First-principles data

r2SCAN gives CsTaF6 in R-3 (gap: own, wavelength: 589, thickness: 500) a birefringence Δn at 589 nm of 0.014 and an Abbe value of 52.5.
PBE gives Cs2ZnSb4 in I-42d a V/N of 39 Å³ per atom.
r2SCAN gives SrGd2B2N4 in Immm a mass per unit volume of 6.77 g cm⁻³, an energy relative to the most stable decomposition products of 46 meV per atom, a cohesive energy Ec of 6.02 eV per atom and an electronic density of states at the Fermi level N(EF) of 0.20 per eV per atom.
r²SCAN+rVV10 gives PdZr2Se2S4 in R-3m a V/N of 23 Å³ per atom.
HSE06 predicts that TlIF4 in C2/m has a net magnetic moment μ of 0.0 μ_B/atom.
HSE06 gives NaCa4(BO3)3 in Ama2 a computed smallest direct band-gap energy Eg,dir of 5.91 eV.
a learned potential, Reuss's bound at 300 K, on a structure that the potential relaxed and DFT didn't gives Ho2AlGe2 in P4/mbm a KR (300 K, MLIP) of 79.8 GPa.
GLLB-SC gives Mg2NiH4 in I-42m a computed Eg,dir − Eg (GLLB-SC) of 1.77 eV.